First-principles data

| compound | symmetry | system | measured | theory | remark | result |
|---|---|---|---|---|---|---|
| rock-salt magnesium oxide | - | P_O defect, on 1 of 16 sublattice sites | undoped MgO (rock-salt, Fm-3m): band gap 7.8 eV (approximate) | HSE06 | - | calculated largest gap near EF 3.987 eV; calculated energy gap between occupied and unoccupied states 0.000 eV; net spin magnetisation per cell 1 μB; maximum local spin moment 0.327 μB |
| Pb₂SnS₃ | P2₁/m | - | - | PBE | - | calculated largest gap near EF 0.272 eV; calculated energy gap between occupied and unoccupied states 0.272 eV |
| Zr2TiN3 | P2/m | neutral Ti vacancy, 24-atom cell | - | r²SCAN | - | avg. 1NN radial relaxation around the defect (+ outward, − inward) 0.147 angstrom; maximum displacement of a host atom from its unrelaxed position 0.158 angstrom |
| Ga₂NP | R3m | C_P defect, on 1 of 7 sublattice sites | - | PBEsol | - | a-axis lattice constant 3.450 angstrom; unit-cell edge length c 17.31 angstrom; average distance from the dopant site to its 4 nearest neighbors 1.965 angstrom; volume change per atom -4.305 % |
| monoclinic zirconia | P2₁/c | (010) surface, film thickness 7.8 Å | ZrO2 (monoclinic, P21/c): mean surface energy 1.9 J/m² (surface enthalpy, derived from experimental data) | vdW-DF-cx | doubtful: it includes the strain energy of another functional's geometry | specific surface energy 2.70 J/m^2 |
| D022 NbAl3 | I4/mmm | (100) surface, 7.6 Å film | - | PBEsol | - | specific surface energy 2.21 J/m^2 |
| BaPd₂As₂ | P4/mmm | neutral Hᵢ defect, pure-element reservoirs, 30-atom supercell | - | r²SCAN | - | defect formation energy 0.07 eV |
| Sn2Pt2S3Se5 | Pm | - | - | rVV10 | - | hole effective mass mh* harmonically averaged over directions 0.370 m_0 |